DFT results

PBE gives TaPtSe₂Te₂ [Pm, no. 6] (remark: doubtful: it includes the strain energy of another functional's geometry) an enthalpy of formation of -0.35 eV per atom.

PBEsol predicts that WMoC [P3m1, no. 156] (-4.5% uniaxial strain along [1-100]) has an atomic volume of 12.0 Å³/atom.

PBE+D3(BJ) predicts that NaSbCl2I2 [P3m1] (on the lattice of AgSbCl2I2) has a calculated band gap of 0.00 eV.

PBE+D3(BJ) gives zinc blende ZnS a relative energy E_rel (reference: R3m structure) of -1.65 meV atom⁻¹.

TPSS gives Fe₅Pt₃Ni₂ [P4/mmm, no. 123] a net magnetization of 1.68 μB/atom.

PBEsol predicts that ScHfFe4 [F-43m] (-1.5% biaxial strain in the (110) plane) has a near-Fermi-level density of states (DOS, window half-width ≈ 0.2 eV) of 0.840 states/eV per atom, a spin polarization around the Fermi energy of 16.62 %, a maximum site-projected spin moment of 1.615 μ_B and an average in-plane normal stress (+ tensile, − compressive) of -4.686 GPa.

vdW-DF-C09 gives α-TiNBr [Pmmn, no. 59] (-3% uniaxial strain along [001]) (remark: without LO-TO splitting) a highest-frequency Γ mode without LO–TO splitting of 651 cm-1.

LDA gives Zn2NiO3 [P-3m1] (-3% biaxial strain in the (0001) plane) a maximum site-projected spin moment of 1.475 μ_B.